According to ωB97M-V/SMD//B3LYP-D4, TS2 of the aqueous MoO₂(OH)-OMoO₂OH + F⁻ reaction (Mo–O cleavage, cluster model of MoO₃) (no further explicit waters, etchant at 1 mol/L, a path on which the metal first binds the new group; at this point: Mo-O breaks) (remark: the vibrations don't confirm a saddle) has a Mo-O Wiberg bond order (bond to the leaving group) of 0.04, an intrinsic atomic orbital charge on the central Mo of 1.98 e and an intrinsic atomic orbital charge on the leaving O of -0.76 e.